First-principles data

Q: What does HSE06 hybrid DFT give for YCrSe<sub>3</sub> (Pnma, No. 62)?
A: The calculated band gap is 0.72 eV.

Q: What does r2SCAN meta-GGA give for KCuFeSe<sub>2</sub> (I-4m2, No. 119)?
A: The calculated band gap is 0.38 eV.

Q: What does HSE06 hybrid DFT give for C<sub>4</sub>H<sub>5</sub>N<sub>3</sub>I<sub>2</sub> (P-1, No. 2)?
A: The calculated band gap is 4.58 eV.

Q: What does HSE06 hybrid DFT give for CeDyS<sub>3</sub> (Pnma, No. 62) (remark: 4f levels left out)?
A: The calculated band gap is 1.50 eV.

Task: estimate the r2SCAN+rVV10 result for La<sub>4</sub>CoSb<sub>2</sub> (I4/mmm, No. 139).
Answer: calculated band gap 0.00 eV

Q: What does r2SCAN+rVV10 give for K<sub>3</sub>TlBr<sub>6</sub> (P2<sub>1</sub>/c, No. 14)?
A: The calculated band gap is 2.21 eV.

Task: estimate the HSE06 hybrid DFT result for Na<sub>2</sub>BaBiH (P4/mmm, No. 123).
Answer: calculated band gap 0.22 eV

Q: What does HSE06 hybrid DFT give for BaYAuSe<sub>3</sub> (Cmcm, No. 63)?
A: The calculated band gap is 1.94 eV.

Q: What does HSE06 hybrid DFT give for KLiCu2Se2 (P-3m1)?
A: The calculated band gap is 1.49 eV.

Q: What does r2SCAN meta-GGA give for Cs<sub>2</sub>SbF<sub>8</sub> (C2/m, No. 12)?
A: The calculated band gap is 2.43 eV.

Task: estimate the HSE06 hybrid DFT result for CsNaPuCl<sub>6</sub> (P-31c, No. 163).
Answer: calculated band gap 2.98 eV

Q: What does HSE06 hybrid DFT give for Sc<sub>2</sub>Se<sub>3</sub> (P2<sub>1</sub>/m, No. 11)?
A: The calculated band gap is 1.76 eV.
Experiment gives Sc2Se3 (Fddd) a band gap of 2.13 eV.

Task: estimate the HSE06 hybrid DFT result for HgZnTe2 (Cm).
Answer: calculated band gap 0.97 eV

Task: estimate the HSE06 hybrid DFT result for MgV<sub>6</sub>O<sub>5</sub>F<sub>19</sub> (P1, No. 1).
Answer: calculated band gap 2.99 eV

Q: What does HSE06 hybrid DFT give for EuGaF6 (Fm-3m)?
A: The calculated band gap is 5.11 eV.

Q: What does HSE06 hybrid DFT give for MnTi<sub>3</sub>Te<sub>6</sub> (R-3, No. 148)?
A: The calculated band gap is 0.00 eV.